CH3 adsorbed on Ni(111)
functional: detailed balance with unit sticking on RPBE//rev-vdW-DF2
remark: the same calculation in rev-vdW-DF2 missed its lab check on binding energies
log10 of the desorption rate constant in s⁻¹ (200 °C): 1.4
log10 of the desorption rate constant in s⁻¹ (300 °C): 4.0
log10 of the desorption rate constant in s⁻¹ (400 °C): 5.8

cubic indium sesquioxide, lithium substituting for indium (Li(In)), on the In site with 6 O neighbours at a mean 2.19 Å, net spin 1 μB at charge +1 and 0 μB at charge 0
functional: HISS
remark: the same atoms are lower as another defect; the carrier changes its orbital on the way; such barriers missed their lab check, and real ones can be far lower
classical capture barrier from the configuration-coordinate curves (electron capture at charge +1): 0.27 eV
Marcus capture barrier (electron capture at charge +1): 0.38 eV

gaseous RuMe(CO)2⁻, singlet, anion of: dicarbonyl(methyl)ruthenium
functional: ωB97X-D3(BJ)
shortest Ru-C distance (center to ligand): 1.766 Å
longest Ru-C distance (center to ligand): 2.162 Å
smallest C-Ru-C angle: 85 degrees
largest C-Ru-C angle: 162 degrees

calcium-doped Hf0.5Zr0.5O2 in the polar Pca2_1 phase, Ca on 3.12% of cation sites with compensating V_O on 1.56% of O sites, (001) film at +3% biaxial strain, one quasi-random Zr16Hf15CaO63 cell, single domain, axis 1 the long one and 3 along the polarization as counted from fluorite
functional: PBEsol
remark: not checked against measurements
piezoelectric constant e33: -2.39 C/m²
piezoelectric constant e31: -3.90 C/m²
piezoelectric constant e32: -2.38 C/m²
piezoelectric constant e15: -0.77 C/m²
piezoelectric constant e24: 0.31 C/m²